Q: What does DFT-r2SCAN give for tetragonal RuNiAl3(110) (I4mm, no. 107) (4.3 Å thick film)?
A: The γ_surf is 1.80 J m-2.